DFT results

PBE+D3(BJ) run on trigonal VSnSe4 (P3m1), in the VSnS4 lattice finished: density of electronic states g(E) within roughly 0.2 eV on either side of the Fermi level = 0.359 states/eV per atom, spin polarization near E_F = 36.15 %, maximum site-projected spin moment = 1.070 μ_B
DFT (PBE) run on InGaP2 (Pmc21), Pm order with 67% unlike pairs finished: relative energy E_rel (reference: P3m1 ordering) = -20.04 meV/atom
SevenNet-l3i5 (machine-learned potential) run on monoclinic Pb5S4Se (C2/m) finished: atomic volume = 27.7 Å³ per atom
r2SCAN meta-GGA run on cubic LiCaF3 (Pm-3m) finished: wavenumber of the lowest-lying optical phonon at the Brillouin zone centre (negative if imaginary) = -27.39 cm⁻¹, mean clamped-ion dielectric constant = 2.324, orientationally averaged refractive index in the long-wavelength limit = 1.524, double refraction (n_e − n_o) = 0.000
GFN1-xTB (tight binding) run on zinc-blende GaAs, under uniaxial strain of +1% in the [110] direction finished: E_strain = 0.556 meV/atom, uniaxial stress (tension positive) = 0.743 GPa
DFT (PBE) run on tetragonal CaSc2Sn2 (P4mm) (remark: doubtful: the gap is so narrow that the bands may be crossed or inverted) finished: calculated lowest direct band-gap energy E_dir = 0.220 eV
GFN1-xTB (tight binding) run on trigonal InAl2P3 (P3m1) finished: shear modulus (VRH average) = 31.19 GPa, Hill-averaged Young's modulus = 81.38 GPa, elastic constant C11 = 114.8 GPa, elastic constant C12 = 47.98 GPa, elastic constant C13 = 42.59 GPa, elastic constant C33 = 129.0 GPa
MACE-MPA-0 (machine-learned potential) run on Sc2TiSiO7 (Cm), +1% uniaxial strain along [100] finished: E_strain = 0.775 meV/atom, uniaxial stress (tension positive) = 1.941 GPa